Crystal	Symmetry	Case	Theory	Result
tetragonal tetrasulfur dinitride	P42nm, tetragonal	-	AMSET without the carriers' screening of phonons (r²SCAN's bands fitted to HSE06's, with spin-orbit coupling)	μ_e (AMSET, 300 K) 13 cm2/V·s; peak n-type thermoelectric power factor S²σ at 300 K from AMSET 3.0 μW/(cm K²); AMSET thermopower at n = 10¹⁹ cm⁻³ and T = 300 K -379 μV/K; maximum n-type thermoelectric figure of merit at 300 K for an assumed κ_L 0.08; AMSET electron mobility along the second-best axis at 300 K 16 cm2/V·s; Fröhlich scattering rate for electrons in the pristine material at 300 K 63.6 per ps
Li2Si2O5	Ccc2	temperature: 300, carriers: electrons, doping: 19	AMSET in r²SCAN	μ_e (AMSET, 300 K) 93 cm2/V·s; AMSET thermopower at n = 10¹⁹ cm⁻³ and T = 300 K -205 μV/K; peak n-type thermoelectric power factor S²σ at 300 K from AMSET 3.2 μW/(cm K²)